r²SCAN predicts that Sm2Mo4O15 [P-1] has an elastic constant (C45) of -0.8 GPa, an elastic constant (C46) of -3.2 GPa and an elastic constant (C56) of -0.5 GPa.

r2SCAN+rVV10 gives C2H2ClN3 [No. 29] an elastic constant (C44) of 2.9 GPa, an elastic constant (C55) of 16.1 GPa and an elastic constant (C66) of 5.6 GPa.

r²SCAN predicts that Cu1 O8 P2 Sr1 Zn1 [No. 2] has an elastic constant (C24) of -15.7 GPa, an elastic constant (C25) of 12.8 GPa, an elastic constant (C26) of 13.5 GPa, an elastic constant (C34) of -1.7 GPa, an elastic constant (C35) of 17.0 GPa and an elastic constant (C36) of 4.0 GPa.

r2SCAN+rVV10 predicts that tin(II) diphosphate (Sn2P2O7) [No. 2] has an elastic constant (C24) of -3.1 GPa, an elastic constant (C25) of -1.5 GPa, an elastic constant (C26) of -1.4 GPa, an elastic constant (C34) of -1.0 GPa, an elastic constant (C35) of 15.1 GPa and an elastic constant (C36) of -1.7 GPa.